With r²SCAN+rVV10, we obtain for BiPbNaBr6 in P-31c a formation energy of -1.09 eV/atom.